DFT results

## bare W(110) versus amorphous Si3N4 with 4.3 NH2 and 4.3 NH per nm², initial uptake of MoCl5 after the inhibitor 1-hexene (100 Pa; a full layer wherever it stays), precursor at 10 Pa
transition-state theory on rev-vdW-DF2//r2SCAN+rVV10 (no better than guessing on published processes) results
remark: this method missed its lab check on sticking probabilities; first steps on ideal surfaces, not a film's selectivity; one patch of a glass that a learned potential made; the limits are for a further step that takes 1 s or no time; the slab has a lower form; this approach missed its lab check on selectivity; uptake on Si3N4 may be too high; uptake on W(110) is rough
lower limit of log10 of the uptake rate on W(110) over that on Si3N4 (550 °C): 0.2
upper limit of log10 of the uptake rate on W(110) over that on Si3N4 (550 °C): 1.2